{"compound": "KGeSiH", "space_group": "P3m1, #156", "system": "wavelength: 2090", "method": "at 2090 nm, r2SCAN carried to HSE06's gap by Miller's rule", "maximum phase-matched d_eff at 2090 nm [pm/V]": 12.95, "phase-matched figure of merit d_eff²/n³ at 2090 nm [pm²/V²]": 6.55, "powder d_eff (λ = 2090 nm) [pm/V]": 11.85, "max. d_SHG (all polarizations parallel, λ = 2090 nm) [pm/V]": 16.11}